Calculated properties

formula	symmetry	system	method	remark	result
cubic Y2O3	Ia-3	Cu_{i}	DFT (r2SCAN)	the guest may have taken a host atom's site; this charge state isn't settled	distance from the Cu atom to its nearest neighbour, O (charge -2) 2.06 Å
HfZrO4	P21	Cu_{Zr}, an ordered alloy	hybrid DFT (HSE06)	-	distance from the Cu atom to its nearest neighbour, O (charge -2) 1.96 Å; displacement of the Cu atom from the lattice site (charge -2) 0.28 Å; distance from the Cu atom to its nearest neighbour, O (charge -3) 1.93 Å; displacement of the Cu atom from the lattice site (charge -3) 0.91 Å
ZnO	-	Cu_{i}	hybrid DFT (HSE06)	-	distance from the Cu atom to its nearest neighbour, O (charge +2) 1.95 Å; distance from the Cu atom to its nearest neighbour, O (charge +1) 1.79 Å
bixbyite Dy2O3	-	Cu_{i}	hybrid DFT (HSE06)	-	distance from the Cu atom to its nearest neighbour, O (charge +3) 2.08 Å; distance from the Cu atom to its nearest neighbour, O (charge +2) 2.00 Å; distance from the Cu atom to its nearest neighbour, O (charge +1) 1.91 Å; distance from the Cu atom to its nearest neighbour, O (charge -1) 2.10 Å
bixbyite In2O3	Ia-3	interstitial Cu	DFT (r2SCAN)	-	distance from the Cu atom to its nearest neighbour, O (charge +3) 2.07 Å; distance from the Cu atom to its nearest neighbour, O (charge +2) 2.04 Å; distance from the Cu atom to its nearest neighbour, O (charge +1) 1.90 Å
tetragonal BaTiO3	P4mm	Cu on Ba's site	hybrid DFT (HSE06)	the perfect host is probably unstable at 0 K	distance from the Cu atom to its nearest neighbour, O (charge +1) 1.83 Å; displacement of the Cu atom from the lattice site (charge +1) 1.52 Å; distance from the Cu atom to its nearest neighbour, O (charge 0) 1.95 Å; displacement of the Cu atom from the lattice site (charge 0) 1.40 Å; distance from the Cu atom to its nearest neighbour, O (charge -1) 2.17 Å; displacement of the Cu atom from the lattice site (charge -1) 1.02 Å
HfO2	Pca21	Cu_{Hf}	DFT (r2SCAN)	-	distance from the Cu atom to its nearest neighbour, O (charge +4) 1.80 Å; displacement of the Cu atom from the lattice site (charge +4) 1.05 Å; distance from the Cu atom to its nearest neighbour, O (charge +3) 1.81 Å; displacement of the Cu atom from the lattice site (charge +3) 0.98 Å; distance from the Cu atom to its nearest neighbour, O (charge +1) 1.92 Å; displacement of the Cu atom from the lattice site (charge +1) 0.43 Å
B-Ta2O5	C2/c	interstitial Cu	DD-RSH-CAM	-	distance from the Cu atom to its nearest neighbour, O (charge +3) 1.89 Å; distance from the Cu atom to its nearest neighbour, O (charge +2) 1.92 Å; distance from the Cu atom to its nearest neighbour, O (charge +1) 1.95 Å
alpha-TeO2	P41212	Cu on Te's site	DFT (r2SCAN)	this charge state isn't settled	distance from the Cu atom to its nearest neighbour, O (charge +2) 1.87 Å; displacement of the Cu atom from the lattice site (charge +2) 0.59 Å; distance from the Cu atom to its nearest neighbour, O (charge -1) 1.85 Å; displacement of the Cu atom from the lattice site (charge -1) 0.62 Å; distance from the Cu atom to its nearest neighbour, O (charge -2) 1.89 Å; displacement of the Cu atom from the lattice site (charge -2) 0.58 Å